B2 ruthenium aluminide in No. 221, under biaxial strain of +2% in the (001) plane, other dimensions fixed by r2SCAN+rVV10 -> DOS near E_F (about ±0.2 eV) 0.794 states/eV per atom, mean magnitude of the group velocity on the Fermi surface 5.566 10⁵ m/s